We ran PBEsol on the band of the skeletal bend at Al bonded to three F and three O (mixed with the symmetric Al-F stretch of F bonded to two Al; motion of the slab's own bonds; one mode per cell) on fluorinated α-Al2O3(0001), with 15.3 bridging F per nm² (cell area 1.4 nm²) (remark: such values missed their lab check in r2SCAN+rVV10; less sure, as it couples to atoms that were held) and found that its harmonic wavenumber is 726 cm-1.

When the band of the antisymmetric Si-N stretch of NH bonded to two Si (one mode per cell) at the reacting site before the step N-H* + Hf(OMe)4 → N-Hf(OMe)3* + MeOH on β-Si$_{3}$N$_{4}$(0001) with 6.0 NH$_{2}$/nm² and 6.0 NH/nm² (cell area 1.5 nm²) is calculated with PBEsol (remark: such values missed their lab check in r2SCAN+rVV10; less sure, as it couples to atoms that were held), the harmonic wavenumber is 933 cm-1.